First-principles data

At the r2SCAN with HSE06's shift level, Ge₁₄Te₁₄Se₅₈S₁₄ glass (remark: a learned potential made the glass; this method failed a lab check: Tauc gap, between like materials) shows a calculated optical band gap Eg from the Tauc plot of 1.35 eV.